[r2SCAN] KTi6S8 (P-3): mean Bader charge (K) = 0.86 e, mean Bader charge (Ti) = 1.59 e, mean Bader charge (S) = -1.30 e
[r2SCAN+rVV10] In3Sb2 (P-3m1): colour CIELAB (L*) = 85, colour CIELAB (a*) = -1, colour CIELAB (b*) = -1, colour CIELAB (C*) = 1